a mean-field microkinetic model on rev-vdW-DF2 (worse than guessing on published processes) gives thermal TiI4/SiH3Cl ALD of TiSi2 on C54-TiSi2(131) with Si/Ti termination (a < b < c setting) (doses: 10 Pa for 2 s then 100 Pa for 10 s, with 5 s purges) (remark: this model missed its lab check; some by-products' volatility is assumed; saturation is unsure, as dense layers rebuild the surface; by-products leave only because the model's crowding weakens their binding; self-limited growth) a net Si GPC at 400 °C of 0.37 atoms/nm² and a net Ti GPC at 400 °C of 0.18 atoms/nm².